Computed values

We ran r²SCAN on a (11-26) slab of rhombohedral Os₇ScHo₂B₂ (R3m, #160) and found that its E_surf is 2.42 J m⁻².
When a (110) slab of tetragonal ZrBaO₂Te (P4mm, #99) is calculated with r²SCAN (remark: may be polar), the E_surf is 1.48 J m⁻².
We ran r2SCAN+rVV10 on a (01-18) slab of rhombohedral In₃Se₂ (R-3m, #166) and found that its E_surf is 0.39 J m⁻².
We ran r2SCAN+rVV10 on a (111) slab of half-Heusler SnPtHf and found that its E_surf is 1.99 J m⁻².
When the (103) surface of Mg2NiF6 (P42/mnm) is calculated with r²SCAN, the E_surf is 0.89 J m⁻².
When a (010) slab of orthorhombic SnMgKRbS₄ (I222, #23) is calculated with r²SCAN, the E_surf is 0.25 J m⁻².
When a (110) slab of orthorhombic Ru₂LaSbN (Cmcm, #63) is calculated with r²SCAN, the E_surf is 1.34 J m⁻².
When a (001) slab of orthorhombic Mo₂GeB₂ (Pmmn, #59) is calculated with r²SCAN, the E_surf is 0.25 J m⁻².
We ran r²SCAN on a (110) slab of cubic HgBa (Pm-3m, #221) and found that its E_surf is 0.46 J m⁻².
When a (321) slab of orthorhombic Ga₄Pt₁₇Mg₃ (Pmmm, #47) is calculated with r²SCAN, the E_surf is 1.55 J m⁻².
We ran r²SCAN on the (100) surface of NaLiTeS3 (P21/c) and found that its E_surf is 0.14 J m⁻².
When a (112) slab of tetragonal Bi₂Ba₅O₂ (P4/mmm, #123) is calculated with r2SCAN+rVV10, the E_surf is 0.59 J m⁻².